Relaxed structures from a DFT study of B on Si's site at the Si core of the 30° Shockley partial in SiC (F-43m)

They can include metastable forms and reference structures, such as a clean host or a free molecule. Learned potentials proposed many of the starting structures, and made any amorphous part.

The defect in the dipole's cell (BC288Si287, charge -1), relaxed in r2SCAN:
576
Lattice="16.4965 -15.1155 0.7512 15.6266 15.1155 -0.6638 0 0 12.3218" pbc="T T T"
C 9.607 7.232 -0.273
Si 20.345 5.342 -0.168
C 20.322 7.223 -0.172
Si 11.402 7.861 -0.191
Si 22.094 7.853 -0.23
C 11.419 9.756 -0.172
C 16.856 2.197 -0.055
Si 13.274 2.826 -0.091
Si 18.623 2.828 -0.081
C 13.223 4.711 -0.142
C 18.573 4.713 -0.124
Si 15.005 5.338 -0.121
C 14.986 7.224 -0.132
Si 16.767 7.85 -0.128
C 16.77 9.737 -0.103
Si 13.215 10.377 -0.109
Si 18.547 10.36 -0.123
C 18.566 12.246 -0.071
Si 11.668 0.3 0.041
C 13.261 12.267 -0.04
Si 15.058 12.9 -0.019
C 9.974 -0.363 0.115
Si 9.988 -2.254 0.229
Si 20.646 -2.179 0.173
C 22.522 -5.329 0.316
C 24.328 -2.755 0.331
Si 8.253 -4.819 0.366
Si 24.316 -4.67 0.384
C 8.273 -2.997 0.36
C 6.463 -5.395 0.453
Si 4.703 -2.236 0.548
Si 26.147 -2.164 0.653
C 4.732 -0.338 0.659
Si 3.043 0.318 0.744
C 31.668 -0.32 0.841
Si 29.904 0.318 0.888
C 3.234 2.21 0.914
C 26.299 -0.285 0.966
Si 5.055 2.821 0.975
Si 26.519 2.888 1.134
C 5.097 4.714 1.058
C 26.544 4.763 1.17
Si 6.902 5.322 1.189
Si 8.707 7.878 1.24
C 7.367 -0.503 1.26
C 8.784 2.145 1.318
C 24.751 2.341 1.255
C 10.524 4.703 1.329
Si 23.002 5.369 1.276
C 22.986 7.245 1.291
Si 10.565 2.811 1.385
Si 21.282 2.838 1.394
C 15.904 4.711 1.427
C 21.238 4.724 1.362
Si 12.313 5.337 1.381
Si 17.68 5.338 1.416
C 12.302 7.228 1.364
C 17.657 7.223 1.407
Si 19.434 7.847 1.378
Si 14.091 7.854 1.405
C 14.103 9.744 1.432
C 19.43 9.729 1.399
Si 15.889 10.371 1.447
C 23.09 -0.311 1.488
Si 19.617 0.319 1.543
C 14.182 2.195 1.473
C 19.521 2.204 1.463
Si 15.955 2.825 1.473
C 15.929 12.261 1.509
Si 17.715 12.894 1.497
C 12.526 -0.325 1.619
C 17.854 -0.317 1.581
Si 9 0.268 1.571
Si 14.283 0.31 1.583
Si 24.727 0.525 1.594
C 14.395 -12.902 1.692
Si 16.177 -12.274 1.671
C 16.228 -10.382 1.731
Si 18.014 -9.755 1.742
Si 16.222 -4.718 1.738
C 16.176 -2.833 1.688
Si 12.61 -2.211 1.706
Si 17.949 -2.201 1.682
Si 12.686 -9.741 1.779
C 12.69 -7.857 1.797
C 18.031 -7.864 1.765
Si 14.464 -7.232 1.765
Si 19.819 -7.236 1.8
C 14.447 -5.347 1.752
C 19.812 -5.346 1.78
Si 10.887 -4.738 1.816
Si 21.6 -4.707 1.827
C 10.855 -2.854 1.78
C 21.56 -2.822 1.762
Si 7.357 -2.305 1.841
Si 23.339 -2.154 1.78
C 23.415 -7.884 1.918
Si 9.136 -7.255 1.894
C 9.124 -5.383 1.908
C 25.219 -5.329 1.964
Si 5.576 -4.767 2.008
C 5.588 -2.894 2.037
Si 27.023 -4.72 2.112
Si 5.794 0.273 2.115
C 27.064 -2.831 2.19
Si 28.878 -2.213 2.264
C 2.182 -0.326 2.276
Si 0.43 0.315 2.326
C 29.025 -0.321 2.418
Si 27.29 0.323 2.505
C 5.987 2.153 2.505
C 27.376 2.225 2.648
Si 25.661 5.38 2.731
Si 7.815 2.745 2.78
Si 23.894 2.94 2.822
C 7.812 4.665 2.766
C 23.878 4.795 2.814
Si 9.606 5.323 2.841
C 9.607 7.229 2.808
Si 22.098 7.859 2.849
C 22.165 2.222 2.941
C 13.219 4.708 2.939
Si 20.348 5.344 2.911
C 14.986 7.225 2.948
C 20.325 7.227 2.907
Si 11.402 7.859 2.892
C 11.418 9.753 2.914
Si 22.23 0.329 3.039
C 11.483 2.184 2.967
C 16.86 2.197 3.024
Si 13.267 2.82 2.991
Si 18.626 2.828 2.999
C 18.576 4.714 2.955
Si 15.003 5.336 2.959
Si 16.769 7.851 2.952
C 16.775 9.741 2.976
Si 13.213 10.375 2.976
Si 18.557 10.366 2.957
C 13.256 12.266 3.049
C 18.597 12.258 3.007
C 15.196 -0.32 3.127
C 20.49 -0.31 3.118
Si 11.586 0.302 3.134
Si 16.954 0.311 3.109
Si 15.051 12.899 3.066
C 17.055 -12.904 3.201
Si 18.851 -12.276 3.213
C 13.513 -2.84 3.245
C 18.856 -2.832 3.248
Si 15.275 -2.205 3.216
C 9.791 -0.344 3.216
Si 13.523 -12.268 3.253
C 13.566 -10.376 3.304
C 18.903 -10.384 3.284
Si 15.343 -9.75 3.281
Si 20.699 -9.762 3.338
C 15.354 -7.861 3.302
Si 11.801 -7.238 3.35
Si 17.135 -7.234 3.301
C 11.786 -5.358 3.341
C 17.121 -5.346 3.287
Si 13.553 -4.724 3.293
Si 18.903 -4.718 3.303
Si 9.944 -2.221 3.314
Si 20.634 -2.193 3.263
C 10.032 -7.868 3.41
C 20.72 -7.865 3.355
Si 22.516 -7.236 3.431
C 22.522 -5.329 3.397
C 24.331 -2.75 3.411
C 6.456 -5.379 3.532
Si 8.218 -4.74 3.452
Si 24.318 -4.673 3.466
C 8.179 -2.82 3.452
Si 4.765 -2.245 3.623
Si 26.177 -2.182 3.734
C 4.943 -0.35 3.715
Si 3.14 0.303 3.807
C 31.648 -0.322 3.932
Si 29.896 0.318 3.991
Si 24.772 0.526 3.96
C 3.257 2.198 3.988
Si 5.07 2.81 4.048
C 26.418 -0.317 4.054
C 5.102 4.708 4.131
Si 26.535 2.898 4.225
C 24.781 2.34 4.345
C 26.55 4.77 4.252
Si 6.904 5.32 4.266
Si 8.707 7.877 4.321
C 8.75 2.127 4.417
C 10.517 4.693 4.412
C 21.236 4.726 4.445
Si 22.997 5.382 4.374
C 12.301 7.224 4.446
C 22.984 7.252 4.375
C 19.516 2.204 4.546
Si 10.552 2.797 4.472
Si 21.275 2.841 4.487
C 15.905 4.71 4.506
Si 12.31 5.331 4.463
Si 17.681 5.337 4.496
C 17.657 7.222 4.487
Si 19.433 7.845 4.459
Si 14.09 7.852 4.486
C 14.104 9.742 4.512
C 19.427 9.727 4.482
Si 15.89 10.37 4.527
C 23.197 -0.274 4.598
Si 14.288 0.309 4.645
Si 19.6 0.319 4.644
C 14.184 2.195 4.55
Si 15.957 2.824 4.552
C 15.932 12.26 4.585
Si 17.718 12.895 4.569
C 12.534 -0.328 4.667
C 17.843 -0.318 4.669
C 14.391 -12.901 4.776
Si 16.174 -12.271 4.754
C 16.227 -10.38 4.812
Si 18.013 -9.751 4.824
C 18.031 -7.861 4.846
Si 14.465 -7.231 4.848
C 14.446 -5.346 4.836
Si 16.221 -4.719 4.82
C 10.856 -2.858 4.836
C 16.173 -2.833 4.771
C 21.574 -2.809 4.843
Si 12.611 -2.213 4.773
Si 17.944 -2.202 4.767
Si 8.928 0.261 4.823
Si 12.691 -9.737 4.862
C 12.692 -7.855 4.88
Si 19.82 -7.233 4.881
C 19.815 -5.341 4.861
Si 10.889 -4.74 4.883
Si 21.605 -4.702 4.909
Si 23.366 -2.138 4.875
C 23.415 -7.886 4.997
Si 9.136 -7.254 4.958
C 9.126 -5.385 4.955
C 25.217 -5.329 5.046
Si 5.573 -4.773 5.1
C 5.576 -2.904 5.149
Si 7.335 -2.299 5.102
Si 27.021 -4.721 5.2
C 27.056 -2.83 5.286
C 2.197 -0.324 5.323
Si 28.869 -2.206 5.355
Si 0.442 0.315 5.386
Si 5.717 0.29 5.368
C 28.995 -0.313 5.524
Si 27.23 0.337 5.625
C 5.954 2.177 5.604
C 7.338 -0.491 5.681
C 27.374 2.231 5.736
C 7.806 4.673 5.848
Si 25.655 5.382 5.814
Si 7.796 2.76 5.871
Si 23.904 2.892 5.909
C 23.882 4.771 5.892
Si 9.604 5.325 5.923
C 9.607 7.23 5.889
Si 22.094 7.854 5.933
C 11.5 2.186 6.045
C 22.164 2.223 6.02
C 13.223 4.711 6.019
C 18.574 4.713 6.037
Si 15.005 5.337 6.039
Si 20.345 5.342 5.995
C 14.986 7.224 6.029
C 20.322 7.223 5.988
Si 16.767 7.85 6.033
Si 11.402 7.859 5.973
C 11.42 9.752 5.996
Si 18.547 10.36 6.038
Si 22.279 0.341 6.12
C 16.856 2.197 6.106
Si 13.274 2.825 6.07
Si 18.624 2.828 6.083
C 16.77 9.736 6.057
Si 13.215 10.375 6.055
C 18.567 12.246 6.09
C 13.263 12.264 6.127
Si 15.06 12.899 6.145
C 15.179 -0.319 6.212
C 20.514 -0.303 6.186
Si 11.669 0.3 6.202
Si 16.944 0.311 6.194
C 17.06 -12.905 6.276
Si 13.521 -12.269 6.34
Si 18.856 -12.276 6.288
C 13.502 -2.836 6.327
C 18.86 -2.829 6.327
Si 15.268 -2.204 6.298
Si 20.639 -2.185 6.342
C 9.974 -0.363 6.276
C 13.566 -10.377 6.386
C 18.905 -10.385 6.359
Si 15.343 -9.75 6.363
Si 20.701 -9.766 6.415
C 15.355 -7.861 6.383
C 20.721 -7.868 6.434
Si 11.797 -7.234 6.431
Si 17.135 -7.234 6.383
C 11.777 -5.351 6.423
C 17.123 -5.346 6.368
Si 13.548 -4.721 6.375
Si 18.905 -4.715 6.384
Si 9.988 -2.254 6.39
C 10.023 -7.855 6.491
Si 22.515 -7.238 6.511
C 22.519 -5.332 6.478
Si 8.253 -4.818 6.527
Si 24.314 -4.675 6.549
C 8.273 -2.996 6.521
C 24.319 -2.759 6.495
C 6.463 -5.395 6.614
Si 4.704 -2.236 6.709
Si 26.143 -2.158 6.823
C 4.732 -0.338 6.82
Si 3.043 0.318 6.906
C 31.674 -0.321 7.008
C 26.286 -0.277 7.138
Si 29.913 0.317 7.066
C 3.234 2.21 7.075
Si 5.055 2.821 7.136
C 5.097 4.714 7.219
Si 26.516 2.887 7.306
C 26.544 4.763 7.331
C 7.367 -0.503 7.421
C 24.753 2.335 7.432
Si 6.902 5.322 7.35
Si 8.707 7.878 7.402
C 8.784 2.145 7.479
Si 10.565 2.811 7.545
C 10.524 4.702 7.49
C 21.236 4.727 7.526
Si 12.313 5.336 7.542
Si 22.999 5.376 7.453
C 12.303 7.227 7.527
C 22.984 7.25 7.457
Si 19.434 7.848 7.54
C 14.182 2.195 7.634
C 19.519 2.205 7.627
Si 15.955 2.825 7.635
Si 21.281 2.84 7.569
C 15.904 4.711 7.588
Si 17.68 5.338 7.577
C 17.658 7.223 7.568
Si 14.091 7.853 7.566
C 14.104 9.743 7.594
C 19.43 9.73 7.56
Si 15.89 10.37 7.609
C 17.855 -0.316 7.746
C 23.102 -0.309 7.666
Si 9 0.268 7.732
Si 14.283 0.31 7.744
Si 19.62 0.32 7.721
C 15.93 12.26 7.671
Si 17.716 12.894 7.658
Si 16.18 -12.273 7.834
C 16.176 -2.833 7.849
Si 17.949 -2.2 7.846
C 12.526 -0.325 7.78
C 14.4 -12.902 7.855
C 16.229 -10.382 7.893
Si 18.015 -9.754 7.904
Si 12.686 -9.741 7.942
C 18.031 -7.863 7.926
Si 14.464 -7.232 7.927
C 14.447 -5.347 7.914
C 19.811 -5.345 7.941
Si 16.222 -4.718 7.9
C 10.855 -2.853 7.942
C 21.558 -2.821 7.924
Si 12.61 -2.211 7.867
Si 24.725 0.532 7.887
C 12.69 -7.857 7.958
Si 19.819 -7.236 7.961
Si 10.887 -4.737 7.977
Si 21.599 -4.706 7.99
Si 7.358 -2.305 8.002
Si 23.337 -2.15 7.952
C 23.415 -7.884 8.08
Si 9.135 -7.253 8.058
C 9.124 -5.382 8.07
C 25.218 -5.329 8.125
Si 5.576 -4.767 8.169
C 5.588 -2.894 8.198
Si 27.02 -4.712 8.277
Si 5.795 0.273 8.275
C 27.057 -2.822 8.357
Si 28.87 -2.21 8.428
C 2.184 -0.326 8.439
Si 0.433 0.315 8.49
C 29.013 -0.32 8.586
Si 27.265 0.326 8.693
C 5.987 2.154 8.666
C 27.383 2.226 8.807
Si 7.815 2.746 8.941
C 7.812 4.665 8.927
Si 25.656 5.374 8.896
Si 23.905 2.915 9.009
C 23.878 4.786 8.98
Si 9.606 5.324 9.002
C 9.607 7.23 8.969
Si 22.096 7.861 9.013
C 11.483 2.184 9.128
C 22.164 2.226 9.102
C 13.219 4.708 9.1
C 18.575 4.715 9.116
Si 15.003 5.336 9.12
Si 20.346 5.345 9.074
C 14.987 7.224 9.109
C 20.324 7.229 9.068
Si 11.401 7.861 9.053
Si 16.769 7.851 9.113
C 16.776 9.74 9.138
C 11.418 9.756 9.074
Si 13.212 10.376 9.136
Si 18.557 10.366 9.118
Si 22.285 0.335 9.235
C 16.858 2.198 9.186
Si 13.267 2.82 9.152
Si 18.625 2.829 9.161
C 13.255 12.265 9.209
C 18.598 12.258 9.169
Si 15.049 12.899 9.226
C 15.195 -0.32 9.289
C 20.512 -0.302 9.284
Si 11.586 0.302 9.295
Si 16.953 0.312 9.271
C 17.057 -12.904 9.364
Si 13.521 -12.268 9.415
Si 18.852 -12.275 9.374
C 18.904 -10.383 9.445
Si 15.342 -9.75 9.443
C 17.123 -5.345 9.449
C 13.512 -2.84 9.406
C 18.861 -2.828 9.41
Si 15.275 -2.205 9.377
Si 20.642 -2.181 9.426
C 9.79 -0.344 9.377
C 13.566 -10.376 9.465
Si 20.7 -9.761 9.5
C 15.354 -7.86 9.463
C 20.721 -7.864 9.516
Si 11.8 -7.24 9.511
Si 17.135 -7.233 9.463
C 11.786 -5.359 9.502
Si 13.553 -4.724 9.455
Si 18.906 -4.713 9.465
Si 9.944 -2.221 9.475
C 10.031 -7.87 9.571
Si 22.516 -7.233 9.592
C 22.522 -5.327 9.558
Si 8.218 -4.739 9.614
Si 24.317 -4.667 9.627
C 8.179 -2.819 9.613
C 24.328 -2.755 9.563
C 6.455 -5.377 9.695
Si 4.765 -2.244 9.785
Si 26.145 -2.128 9.89
C 4.944 -0.35 9.876
Si 3.141 0.303 9.968
C 31.646 -0.322 10.093
B 24.77 0.566 10.078
C 3.258 2.198 10.149
C 26.271 -0.246 10.192
Si 29.889 0.318 10.151
Si 5.07 2.81 10.209
C 5.103 4.709 10.292
Si 26.504 2.864 10.376
C 26.542 4.752 10.41
Si 6.905 5.322 10.427
C 24.783 2.218 10.475
Si 22.998 5.378 10.532
C 22.983 7.251 10.536
Si 8.707 7.88 10.481
C 8.75 2.127 10.578
Si 10.552 2.797 10.633
Si 21.277 2.841 10.642
C 10.517 4.694 10.572
C 21.234 4.728 10.606
Si 12.31 5.332 10.623
C 12.301 7.224 10.605
C 17.657 7.222 10.649
Si 19.433 7.846 10.621
Si 14.091 7.852 10.646
C 19.427 9.727 10.644
C 23.315 -0.216 10.724
C 14.184 2.195 10.712
C 19.515 2.206 10.707
Si 15.956 2.825 10.713
C 15.904 4.71 10.668
Si 17.68 5.337 10.657
C 14.104 9.742 10.672
Si 15.89 10.37 10.687
C 15.932 12.26 10.745
Si 17.718 12.895 10.729
C 12.534 -0.328 10.828
C 17.845 -0.316 10.829
Si 14.287 0.309 10.806
Si 19.606 0.32 10.798
C 14.391 -12.901 10.937
Si 16.173 -12.271 10.915
C 16.174 -2.833 10.932
Si 12.611 -2.213 10.934
Si 17.946 -2.2 10.927
C 16.227 -10.379 10.973
Si 12.683 -9.747 11.022
Si 18.013 -9.75 10.984
C 12.689 -7.86 11.041
C 18.033 -7.858 11.006
Si 14.462 -7.234 11.008
Si 19.823 -7.229 11.042
C 14.446 -5.348 10.997
C 19.821 -5.334 11.022
Si 10.888 -4.741 11.044
Si 16.221 -4.719 10.981
C 10.856 -2.859 10.997
C 21.591 -2.79 11.001
Si 23.392 -2.084 11.017
Si 8.928 0.261 10.984
Si 9.136 -7.256 11.118
C 9.125 -5.386 11.116
Si 21.614 -4.687 11.068
C 23.416 -7.884 11.158
C 25.218 -5.326 11.204
Si 5.573 -4.772 11.262
C 5.576 -2.903 11.311
Si 7.335 -2.298 11.263
Si 27.018 -4.708 11.352
C 27.05 -2.813 11.433
Si 28.862 -2.2 11.508
C 2.196 -0.324 11.483
Si 0.441 0.315 11.544
Si 5.718 0.29 11.529
C 28.967 -0.309 11.669
Si 27.178 0.341 11.735
C 7.338 -0.491 11.843
C 5.954 2.178 11.765
C 27.368 2.23 11.893
Si 7.796 2.761 12.032
Si 23.919 2.857 12.017
C 7.806 4.673 12.009
C 23.888 4.752 12.04
Si 25.655 5.374 11.967
Si 9.604 5.326 12.083
Si 22.308 0.342 12.226
C 11.5 2.186 12.207
C 22.166 2.223 12.173
C 20.527 -0.3 12.335
C 17.06 -12.904 12.437
Si 18.855 -12.276 12.449
C 15.178 -0.319 12.372
Si 16.943 0.311 12.352
Si 13.513 -12.271 12.496
C 13.564 -10.379 12.546
C 18.905 -10.384 12.519
Si 15.341 -9.751 12.523
C 15.355 -7.862 12.544
Si 17.136 -7.233 12.543
C 17.124 -5.345 12.529
Si 13.547 -4.722 12.535
Si 18.907 -4.713 12.544
C 13.502 -2.836 12.487
C 18.864 -2.827 12.487
Si 15.268 -2.204 12.458
Si 20.702 -9.765 12.576
C 20.722 -7.867 12.594
Si 11.796 -7.237 12.591
C 11.777 -5.353 12.583
C 10.023 -7.86 12.65
Si 22.516 -7.235 12.67
